Calculated properties

1. amorphous ternary oxide containing gallium and zinc in a mole ratio of 1 to 1, O atom (bonded to 1 Ga and 2 Zn at 1.78 to 1.96 Å), no defects, quench #4: r²SCAN (remark: such values missed their lab check; a learned potential made the glass) C_Q(¹⁷O) 4.31 MHz, EFG tensor asymmetry 0.88
2. acetylacetone (enol) adsorbed on GaN(10-10), with one NH2 on each top Ga and one H on each top N, coverage 1.01 per nm², reacted: split into C5H7O2 (unbound) and H (on N), 1 O-H bond opened: rev-vdW-DF2//r2SCAN+rVV10 (remark: not checked against measurements; other products may be lower) energy of reactive adsorption from the gas phase, negative for exothermic adsorption -1.10 eV
3. the aqueous reaction HOCl + GeH(OH)2(SiH3) → HCl + GeH(OH)2(OSiH3), undissociated molecules at 1 mol/L in pure water, no explicit solvent: PBE0-D3(BJ)/SMD//B3LYP-D4 (remark: checked against only a few measurements) Δ_rG(25 °C) -351.1 kJ mol⁻¹
4. reaction Sc(Me-amd)(Cp)* → Sc(Cp)* + Me-amd* on Sc/Si-terminated ScSi(010) (axes c < a < b), Me-amd: N,N'-dimethylacetamidinate: rev-vdW-DF2 (remark: this method missed its lab check) activation barrier relative to the adsorbed reactant 1.98 eV